First-principles data

crystal, space group, method, electron correlation contribution to the cohesive energy [eV/atom]
Li2Mg3Si2, R3m, derived from AFQMC on cohesion (with the RPA's size correction), 1.19